DFT results

crystal, space group, case, theory, remark, result
Hf2Pt2S3Se5, P3m1, +2% uniaxial strain along [1-100], PET-MAD-S 1.6+D3(BJ) (machine-learned potential), -, E(ε) − E(0) 3.257 meV/atom; uniaxial tensile stress (negative in compression) 2.351 GPa
C4H20Cl6Ir2O6, No. 2, -, r2SCAN+D3(BJ), doubtful, electron effective mass 3.98 m_0